First-principles data

An O atom (in a molecule with no bond to the surface; bonded to H and C; donating an H bond to O) of intact adsorbed CF3COOH on OH/H-terminated Si(100)-(2×1) (one of each per dimer, all OH on the same side of the dimer row) (surface coverage 0.85 nm⁻²) was studied in r2SCAN ΔSCF on r2SCAN+rVV10 geometries (remark: not checked against measurements; the surface is metastable, as it has a lower form; at best metastable, as a reacted form is lower; less sure, as electrons probably drifted into a level that the hole pulls down), where its O 1s binding energy shift relative to O bonded to H and C in gas-phase CF3COOH equals -2.75 eV and its ΔE_FS(O 1s) relative to O bonded to H and C in gas-phase CF3COOH equals -1.96 eV.

Within GGA-PBEsol, the solute Bi on the (100) surface of Cu (Fm-3m) (unreconstructed, with the step along [011], on the vicinal (9 -1 1) surface with terraces 11.4 Å wide, one Bi per 7.6 Å of step, with Bi as an adatom on the terrace) (remark: converged only to about 0.04 eV) is found to have a work function change relative to the clean surface of -0.14 eV.

magnesium at the coincidence-lattice interface of ruthenium (0001) with the nitrogen-terminated (111) face of TiN (solute replacing Ru, d = 0.8 Å from the interface plane, solute density 1/1.01 nm⁻², coincidence cell 16:13, twist 13.9°, ε(TiN) = 0.3%, 0.3%) was studied in r²SCAN (remark: not checked against measurements; an idealized interface, with no sites tried inside the TiN), where its ΔE_seg (bulk Ru substitutional reference, negative = exothermic segregation) equals -2.14 eV.

Rh incorporated at one Ru lattice site in the surface plane of RuAl(110) with mixed Al–Ru termination was studied in RPBE on rescaled rev-vdW-DF2 geometries (remark: the same calculation in rev-vdW-DF2 missed its lab check on pure metals), where its formation energy of substitutional Rh on the Ru site (referenced to the elemental solids) equals -1.11 eV and its ΔE_seg (this site minus the equivalent site at 4.2 Å depth) equals -0.13 eV.

Within r²SCAN, Ir on Ga's site in β-Ga2O3 (C2/m) (on the Ga site with 6 O neighbours at a mean 2.00 Å, net spin 1 μB at charge +1 and 0 μB at charge 0) is found to have an offset ΔQ of the potential energy curve minima for charge states +1 and 0 of 1.24 amu^½ Å and a maximum atomic displacement between charge states +1 and 0 of 0.07 Å.

Ta on Hf's site next to interstitial H in HfZrO4 (Pc) (net spin 1 μB at charge -1 and 0 μB at charge -2, in a metastable form at charge -2) was studied in r²SCAN (remark: the host also self-traps holes; such values missed their lab check), where its emission linewidth at 0 K for hole capture by the -2 charge state equals 0.48 eV.

Within transition-state theory with Eckart tunneling on r2SCAN-D4//ωB97X-D3(BJ), the gas-phase abstraction VOCl3 + CH3 → VOCl2 + CH3Cl (remark: not checked against measurements) is found to have a decadic logarithm of the reaction rate constant in cm³ per molecule per second at 100 °C in the high-pressure limit of -12.4, a decadic logarithm of the reaction rate constant in cm³ per molecule per second at 200 °C in the high-pressure limit of -12.3, a decadic logarithm of the reaction rate constant in cm³ per molecule per second at 300 °C in the high-pressure limit of -12.3 and a decadic logarithm of the reaction rate constant in cm³ per molecule per second at 400 °C in the high-pressure limit of -12.2.

Within r2SCAN+rVV10 on r2SCAN geometries, an extra Ni atom in amorphous ZrO2 (charge +2, mean over cells) (remark: not checked against measurements; a learned potential made the glass; a lower path may be missing; an electronic state is unsure) is found to have a barrier to diffuse 10 Å from its lowest-energy site of 3.09 eV.